Simulation summary

1. CaCuAs (space group P6_3/mmc): rMS-RPBEl atomic volume 20.5 A^3/atom
2. BScN2 (space group P-3m1): rev-vdW-DF2 (remark: doubtful: the gap is so narrow that the bands may be inverted) orientationally averaged effective hole mass (harmonic average) 0.490 m_0
3. CsCrSO6 (space group P312), constrained to the CsMoSO6 lattice: HSE06 hybrid DFT highest spin moment of any atom 1.437 μ_B
4. C12H32N2Se9 (space group C2): rVV10 G_Hill 3.03 GPa, polycrystalline Young's modulus (Hill) 8.22 GPa, polycrystalline Poisson's ratio ν (Hill average) 0.358